At the RPBE level, Sn at the symmetric tilt GB in hcp Ru with boundary plane (20-21) and tilt axis [1-210] (1.39 solute atoms per nm²) (remark: the same calculation in r2SCAN missed its lab check) shows a segregation energy at the most stable site, relative to the most stable site in bulk Ru (negative = bound) of -0.95 eV.